First-principles data

compound; space group; case; functional; result
Pb6S3SeTe2; C2/m; +5.4% shear strain between [010] and [100]; r2SCAN; calculated band gap 0.62 eV
Sr2AuCu; Amm2, No. 38; -; r2SCAN; "density of states within about 0.2 eV of the Fermi level 0.539 states/eV per atom; mean Fermi velocity 5.198 10⁵ m/s; Drude plasma energy (mean over directions) 4.149 eV; resistivity times mean free path, ρλ (mean over directions) 17.65 10⁻¹⁶ Ω m²"